r²SCAN run on Ni4 Pt2 W3 (Cmcm) finished: bulk elastic modulus = 289 GPa
r²SCAN run on Ga3 Ru3 Ti1 (Cmcm) finished: shear modulus μ = 102 GPa, elastic modulus = 262 GPa